Task: estimate the r2SCAN+rVV10 result for a lone Bi ad-atom on Al(111).
Answer: shortest adatom–Al bond length at the global-minimum site 2.78 Å, vertical distance above the outermost atom of the clean surface, at the minimum-energy site 2.24 Å, abs(ms) of the adatom from Hirshfeld partitioning, lowest-energy adsorption site 0.00 Bohr magnetons and E(hcp) − E(fcc) 0.118 eV

Task: estimate the r2SCAN+rVV10 result for an individual cobalt adatom on a two-monolayer pseudomorphic aluminum film on Ru(0001) (remark: the adatom is metastable, as it's lower once it enters or rearranges the surface; the added element's arrangement is assumed).
Answer: shortest adatom–Al bond length at the global-minimum site 2.34 Å, vertical distance above the outermost atom of the clean surface, at the minimum-energy site 1.64 Å and abs(ms) of the adatom from Hirshfeld partitioning, lowest-energy adsorption site 1.78 Bohr magnetons